Task: estimate the ωB97M-V//ωB97X-D3(BJ) result for the reactant complex of the gas-phase ligand exchange Ta(CH3)2Cl3 + Al(CH3)3 → Ta(CH3)3Cl2 + Al(CH3)2Cl (singlet) (remark: not checked against measurements).
Answer: relative enthalpy at 298 K (vs. separated reactants) -30.9 kJ/mol

Q: What does HSE06 hybrid DFT give for substitutional sulfur on the oxygen site paired with substitutional carbon on the silicon site in α-quartz silicon(IV) oxide (charge +1, spin 1/2, about C1 symmetry, nucleus: O with 2 Si at 1.61 Å, 2.88 Å from the atom with the most spin)?
A: The PAW-sphere p spin population of the atom is 0.024 electrons.